A neutral Zn-site vacancy (VZn) (14-fold site) in YCo2Zn10 (C2/m, no. 12) (supercell size: 26 atoms, reference: pure elements) was studied in SOGGA (remark: doubtful: it includes the strain energy of another functional's geometry), where its formation energy E_f equals 1.6 eV.
A neutral Al-site vacancy (VAl) in Hf2RhAl3 (R-3m, no. 166) (supercell size: 24 atoms, reference: pure elements) was studied in optB86b-vdW (remark: doubtful: it includes the strain energy of another functional's geometry), where its formation energy E_f equals 2.6 eV.
Within HSE06 hybrid DFT, La2Ir2ZnPd (C2/m, no. 12) is found to have a theoretical energy gap of 0.0 eV.
Within BEEF-vdW, KNaPdSe2 (Cmc21) (remark: doubtful: it includes the strain energy of another functional's geometry) is found to have a formation energy from the elements of -0.8 eV per atom.
Within mBEEF, potassium hexafluoroosmate(V) (R-3m, no. 166) is found to have a total magnetic moment per atom of 0.4 μB/atom.
The (100) surface of ordered Cd0.4Zn0.6Se (I-4m2, no. 119) (t_film = 4.1 Å) was studied in r2SCAN meta-GGA, where its valence band maximum below the vacuum level equals 5.8 eV.
Within r2SCAN meta-GGA, a neutral Ge antisite on the Fe site (GeFe) in FeAlGe (I4mm, no. 107) (supercell size: 27 atoms, reference: pure elements) is found to have a formation energy E_f of 3.5 eV.
Mo on the Hf site (MoHf) in HfMn (Fd-3m, no. 227) (1/12 substitution) was studied in DFT (PBEsol) (remark: doubtful), where its lattice parameter a equals 11.40 Å, its mean dopant-site bond length (CN = 14) equals 2.944 Å and its change in cell volume per atom equals -1.139 %.